Within optB88-vdW//r2SCAN+rVV10, the reaction O-H* + Ru(cymene)(chd) → O-Ru(chd)(cymene·H)* (Ru(cymene)(chd) = (1,3-cyclohexadiene)(p-cymene)ruthenium) on amorphous WO₃ surface bearing 4.1 OH groups per square nanometer, a model of the native oxide on W metal (in-plane cell area 1.46 nm²) (remark: r2SCAN+rVV10 missed its lab check on barriers; a lower path may exist; one patch of a glass that a learned potential made) is found to have a ΔE‡ relative to the separated reactants of 0.40 eV.
Within DFT (PBEsol), ferroelectric orthorhombic (Pca2_1) Hf₀.₇₅Zr₀.₂₅O₂ with 1.56% uncompensated oxygen vacancies (per O site) (zero stress, single Hf₂₄Zr₈O₆₃ SQS cell, homogeneous polarization switching with polar and spacer layers interchanged) (remark: the same calculation in r2SCAN+rVV10 missed its lab check; another path to the same state is lower; real films switch at far lower fields) is found to have an Ec,int from the path's maximum slope, forward direction of 17.3 MV/cm and an ideal coercive field from the steepest point of the switching energy profile, backward of 16.4 MV/cm.
An O atom (bonded to 2 In, 1 Ga and 1 Zn; 2.97 Å from the defect) at an O vacancy holding one H (charge -1; as H on metal; the missing O was bonded to 3 In and 1 Zn; nearest metals Zn at 1.7 Å, In at 2.0 Å, In at 2.3 Å, In at 2.3 Å and Zn at 3.0 Å) in non-crystalline InGaZnO₄ was studied in DFT (r2SCAN) (remark: such values missed their lab check; a learned potential made the glass; it may ionize in a larger cell; metals trap two of the electrons, and in HSE06 such forms are almost never as stable as charge +1), where its ¹⁷O quadrupole coupling C_Q (eQV_zz/h) equals 1.67 MHz and its quadrupolar asymmetry parameter ηQ equals 0.22.
Within rev-vdW-DF2, Ag in place of one Co atom in the top plane of the ferromagnetic Co(0001) surface is found to have a height of Ag relative to the top atomic plane of the clean surface of 0.58 Å, a deviation of the silver atom from the regular lattice position of 0.58 Å, a distance between Ag and the closest Co atom of 2.59 Å, a Bader net atomic charge Q(Ag) of -0.23 e, a change in the slab's magnetic moment of -1.9 μB and a maximum host-atom displacement of 0.05 Å.
Within PBE0-D3(BJ)//ωB97X-D3(BJ), gaseous PtBr2(CO)2 (name: dibromodicarbonylplatinum) (remark: not checked against measurements) is found to have an IE_v of 9.41 eV, an adiabatic ionisation potential (AIP) of 9.09 eV, a vertical electron affinity (VEA) of 1.25 eV, an EA_ad of 2.02 eV and a vertical detachment energy (VDE) of the anion of 2.96 eV.
Nitrogen hopping between interstitial positions in hafnium [#194] (at the top of the highest barrier on the 3D diffusion pathway, 3 Hf neighboring N) was studied in DFT (r2SCAN) (remark: rough, from a coarse k-mesh), where its V_rel equals 10.4 Å^3.
an isolated pair of neutral Ni and Cu atoms (lowest electronic state found, relative to the separate atoms) was studied in scalar-relativistic LDA (remark: not checked against measurements), where its energy relative to the separated atoms at R = 0.25 Å equals 8527.2 eV, its energy relative to the separated atoms at R = 0.3 Å equals 5519.2 eV, its energy relative to the separated atoms at R = 0.35 Å equals 3779.8 eV, its energy relative to the separated atoms at R = 0.4 Å equals 2566.1 eV, its energy relative to the separated atoms at R = 0.45 Å equals 1753.0 eV and its energy relative to the separated atoms at R = 0.5 Å equals 1228.2 eV.
o-ZrO₂ (Pca2₁, polar) ((111) film, -2% biaxial strain, single domain, axis 1 = long axis, axis 3 ∥ P (fluorite reference)) was studied in DFT (LDA) (remark: not checked against measurements), where its stiffness coefficient C44 equals 90 GPa, its stiffness coefficient C55 equals 103 GPa and its stiffness coefficient C66 equals 141 GPa.